Simulation summary

When Na2MgSn (P63/mmc) (+2% uniaxial strain along [0001]) is calculated with MACE-MPA-0+D3(BJ) (machine-learned potential), the minimum optical phonon frequency ω_min at the Γ point (imaginary modes negative) is 52.07 cm⁻¹.
We ran HSE06 on PbSrTi₂O₆ (Amm2) and found that its calculated band gap is 3.49 eV. Measurements on Pb0.5Sr0.5TiO3 (alloy) find an optical gap of 3.55 eV (film).
We ran revPBE on ZrW₂NbC₄ (Pmm2) (5 GPa) and found that its N(E) within ~0.2 eV of E_F is 0.588 states/eV per atom.
When CrFe₃O₆ (R3) ((0001) plane strained biaxially by +2%) is calculated with GGA-PBE, the strain component in the direction normal to (0001) is -1.802 %.
When Li₅NCl₂ (R3̄m) is calculated with r²SCAN+D3(BJ)-ATM, the volume is 13.2 Å³ per atom.
When Pb₄SnSe₅ (I4/mmm) ((001) plane strained biaxially by +1%) is calculated with PET-OMAD-S (machine-learned potential), the total energy per atom referenced to zero strain is 2.278 meV/atom and the mean biaxial stress (tension positive) is 1.266 GPa.
We ran BLYP on Cu₂BiSb (P6̄m2) (ε_biax = -3% in the (0001) plane, all other strains zero) and found that its N(E) within ~0.2 eV of E_F is 0.434 states/eV per atom, its mean Fermi velocity ⟨v_F⟩ is 7.791 10⁵ m/s, its total energy per atom referenced to zero strain is 19.00 meV/atom and its mean biaxial stress (tension positive) is -4.844 GPa.
When KTeSeO₆ (Imma) is calculated with GGA-PBE, the volume is 14.4 Å³ per atom.
When TiMoNi₃Al₃ (R3m) is calculated with GGA-PBEsol, the volume is 13.1 Å³ per atom.
We ran GGA-PBEsol on SrFe₂P₄O₁₄ (P1̄) ((001) plane strained biaxially by +3%) (remark: not the ground state; doubtful) and found that its CBM effective mass is 6.47 m0.
We ran PET-OMat-S (machine-learned potential) on PbSi₄C₅ (R3m) and found that its elastic modulus C44 is 106.8 GPa.
We ran GGA-PBE on Ga5As2Sb3 (R3m) and found that its a-axis lattice constant is 4.272 Å, its length of lattice vector c is 52.19 Å, its density ρ is 5.216 g cm⁻³, its mean NN distance is 2.578 Å, its shortest bond length from As to its first coordination sphere is 2.484 Å and its longest As bond length in the first coordination shell is 2.577 Å.
When Ba2HfPbO6 (P4/mmm) is calculated with HSE06, the calculated band gap is 1.55 eV.
When Ir₂Cu₃Al₃ (P6̄m2) (6 GPa) is calculated with MACE-MPA-0 (machine-learned potential), the volume is 14.3 Å³ per atom.
We ran LDA on CrWN₂ (P6̄m2) and found that its N(E) within ~0.2 eV of E_F is 0.794 states/eV per atom, its mean Fermi velocity ⟨v_F⟩ is 3.447 10⁵ m/s and its maximum site-projected spin moment is 0.000 μB.
We ran GGA-PBEsol on ReSSe (P3m1) (at the lattice parameters of WSSe) and found that its N(E) within ~0.4 eV of E_F is 0.771 states/eV per atom, its spin polarization ratio near the Fermi energy is 3.27 % and its maximum site-projected spin moment is 0.275 μB.
We ran r²SCAN on PbTiO₂Te (P4/mmm) and found that its density ρ is 7.417 g cm⁻³, its mean NN distance is 2.361 Å, its a-axis lattice constant is 4.094 Å, its length of lattice vector c is 5.539 Å and its ⟨d_NN⟩ (Te site, 2-fold coordination) is 2.769 Å.
We ran GGA-PBEsol on CoNiCu₂ (P3m1) and found that its formation energy per atom is 0.03 eV atom⁻¹.
We ran PBE+D3(BJ) on MgZnCl₄ (P2/m) and found that its minimum optical phonon frequency ω_min at the Γ point (imaginary modes negative) is 90.17 cm⁻¹, its ε_∞ (isotropic average) is 3.213 and its orientationally averaged refractive index in the long-wavelength limit is 1.793.
When Hf₃Ti₅Si₈ (Pmm2) (5 GPa) is calculated with optB88-vdW, the N(E) within ~0.4 eV of E_F is 0.509 states/eV per atom.
We ran HSE06@PBE on LiGeTaO₅ (C2/c) and found that its calculated band gap is 5.78 eV.
When GaB₅N₅P (P3m1) is calculated with PET-OMat-S (machine-learned potential), the incompressibility is 255 GPa.
When Sn₂Si₃ (Cm) ((001) plane strained biaxially by -2%) is calculated with GGA-PBEsol (remark: doubtful), the N(E) within ~0.2 eV of E_F is 0.121 states/eV per atom.
We ran HSE03 on CaGeMoO₆ (P312) (at the lattice parameters of SrGeMoO₆) and found that its calculated min. direct gap is 3.034 eV.